Calculated properties

DD-r²SCANH with spin-orbit coupling gives cubic Rb3OBr [Pm-3m] a DD-r2SCANH minimum direct gap minus fundamental gap of 0.00 eV.
r2SCAN gives tetragonal ZrNbSb [I4/mmm] a formation energy from the elements of -0.63 eV atom⁻¹.
HSE06 gives tetragonal Li2CaTi2N4 [I41/acd] a calculated band gap of 3.48 eV.
r²SCAN+rVV10 gives Lu2MgSe4 [P2/m] a formation energy from the elements of -1.88 eV atom⁻¹.
r²SCAN+rVV10 gives rhombohedral MnGe3Se4 [R3m] a formation energy from the elements of -0.35 eV atom⁻¹.
r²SCAN with independent particles and optB86b-vdW's gap gives Sb2TeSe2 [R3m] an independent-particle electronic dielectric constant of 35.06 and a difference in optical absorption threshold between polarizations of 0.12 eV.
r2SCAN gives orthorhombic Y5In2As [Amm2] a formation energy from the elements of -0.78 eV atom⁻¹.
HSE06 predicts that trigonal CdBrCl [P3m1] has a calculated band gap of 4.13 eV.